Calculated properties

| crystal | space group | method | result |
|---|---|---|---|
| trigonal CaIrAsO6 | P-31c, trigonal | r2SCAN | enthalpy of formation -1.66 eV per atom |
| Ta4VB6 | Cmmm | r2SCAN | enthalpy of formation -0.82 eV per atom |
| tetragonal Sr2Y2Si2O | I4/mmm, tetragonal | r2SCAN | intraband plasma frequency 0.80 eV; Fermi-surface rms average of vF 2.75 ×10⁵ m/s; ρλ 246 ×10⁻¹⁶ Ω m²; min. plasma freq. 0.50 eV; maximum plasma frequency 0.92 eV; product of bulk resistivity and mean free path (ρ0λ) along the optimal axis 206 ×10⁻¹⁶ Ω m² |
| Co2NiZnC | P4/mmm | r2SCAN | Im ε_inter at ħω = 0.5 eV 31; Im ε_inter at ħω = 0.75 eV 37; Im ε_inter at ħω = 1 eV 32; Im ε_inter at ħω = 1.25 eV 40; Im ε_inter at ħω = 1.5 eV 34; Im ε_inter at ħω = 2 eV 18 |
| triclinic La5Co2Au2 | P-1, triclinic | r2SCAN | enthalpy of formation -0.35 eV per atom |
| orthorhombic FeRh3 | Cmmm, orthorhombic | r2SCAN | electronic density of states at the Fermi level N(EF) 0.93 per eV per atom |
| orthorhombic WMoRuRh | Pmmm, orthorhombic | r2SCAN | small-sphere absorption in water over the 400–700 nm range 8.1 μm²/μm³; small-sphere absorption in water over the 700–1350 nm range 3.6 μm²/μm³ |
| orthorhombic HfCu5Al7 | Imm2, orthorhombic | r2SCAN | hafnium 5d occupation number per atom 3.4; hafnium 5d band centre (filled states only, Fermi level at zero) -2.49 eV; copper 3d occupation number per atom 9.7; copper 3d band centre (filled states only, Fermi level at zero) -4.27 eV; aluminum 3p occupation number per atom 2.4; aluminum 3p band centre (filled states only, Fermi level at zero) -4.41 eV |
| orthorhombic ZnFe(O2)F5 | Imma, orthorhombic | r2SCAN+U | enthalpy of formation -1.97 eV per atom |
| MgPt3 | Cmmm | r2SCAN | Im ε_inter at ħω = 0.5 eV 81; Im ε_inter at ħω = 0.75 eV 49; Im ε_inter at ħω = 1 eV 30; Im ε_inter at ħω = 1.25 eV 21; Im ε_inter at ħω = 1.5 eV 17; Im ε_inter at ħω = 2 eV 14 |
| monoclinic Li2Cu2NpS4 | C2/m, monoclinic | r2SCAN shifted to the HSE06 gap | n∞ 2.59; ε_inf 6.72; refractive index n (λ = 589 nm) 2.98; birefringence Δn at long wavelengths 0.410; birefringence at 589 nm 0.921; direct absorption edge (α = 1 μm⁻¹) 1.84 eV |
| rhombohedral Ba2MgTe3O12 | R-3m, rhombohedral | r2SCAN | electron density-of-states effective mass 0.40 m_e; effective conduction band density of states (300 K) 6.4e+18 cm^-3; spacing of the two lowest CBs 2.73 eV; hole mass 2.9 m_e; hole density-of-states effective mass 8.5 m_e; effective density of states in the valence band at 300 K 6.2e+20 cm^-3 |
| monoclinic La3RhC4 | C2/m, monoclinic | r2SCAN | electronic density of states at the Fermi level N(EF) 0.22 per eV per atom |
| orthorhombic PuAl2Si2 | Imma, orthorhombic | r2SCAN | Pu 6d partial density of states at the Fermi level per eV per Pu atom 0.25; Pu 5f partial density of states at the Fermi level per eV per Pu atom 1.05; Al 3p partial density of states at the Fermi level per eV per Al atom 0.094; Si 3p partial density of states at the Fermi level per eV per Si atom 0.10 |
| trigonal Ni15Ti4O24 | P-3m1, trigonal | r2SCAN+U shifted to the HSE06 gap | n∞ 2.19; ε_inf 4.82; refractive index n (λ = 589 nm) 2.28; birefringence Δn at long wavelengths 0.001; birefringence at 589 nm 0.004; Abbe number (νd) 16 |
| hexagonal MnFe6Ge | P-6m2, hexagonal | r2SCAN | Im ε_inter at ħω = 0.5 eV 81; Im ε_inter at ħω = 0.75 eV 51; Im ε_inter at ħω = 1 eV 34; Im ε_inter at ħω = 1.25 eV 30; Im ε_inter at ħω = 1.5 eV 27; Im ε_inter at ħω = 2 eV 31 |